1. rhombohedral V4N3 [#166]: DFT-r2SCAN N(E) within ~0.2 eV of E_F 0.692 states/eV per atom
2. SiI4 [I-42m]: N12-SX calculated E_g 3.5 eV
3. monoclinic Sn4Rh5CoLa4 [#6]: DFT-PBEsol formation energy from the elements -0.6 eV/atom
4. B2 RuHf, -1.5% uniaxial deformation along [111]: PET-MAD-S 1.6 (machine-learned potential) lowest Γ-point phonon frequency excluding acoustic modes (imaginary reported as negative) 155.8 1/cm